Calculated properties

Crystal; Symmetry; System; Functional; Result
hexagonal WCo; P63/mmc, hexagonal; -; r2SCAN meta-GGA; "unit cell dimension a 4.797 Å; length of lattice vector c 7.740 Å; mass density 15.68 g/cm³; average nearest-neighbor distance ⟨d_NN⟩ 2.444 Å; shortest interatomic distance 2.285 Å"
chalcopyrite AGSe; -; Cd replacing Ag (CdAg), 1 out of 8; r2SCAN meta-GGA; "unit cell dimension a 6.022 Å; length of lattice vector c 11.18 Å; average bond length at the dopant site (4 nearest neighbors) 2.690 Å; change in cell volume per atom 1.842 %"
trigonal WMo2VS8; P3m1, trigonal; Br replacing S (Br_{S}) (site 4 of 8), 1 out of 24; r2SCAN+D3(BJ); "unit cell dimension a 3.173 Å; length of lattice vector c 24.67 Å; average bond length at the dopant site (3 nearest neighbors) 2.555 Å; change in cell volume per atom 0.731 %"
orthorhombic ordered MgS0.5Se0.5; Pmmn, orthorhombic; -; DFT (PBEsol); "unit cell dimension a 3.752 Å; length of lattice vector b 5.323 Å; length of lattice vector c 7.523 Å; mass density 3.529 g/cm³; average nearest-neighbor distance ⟨d_NN⟩ 2.613 Å; shortest interatomic distance 2.588 Å"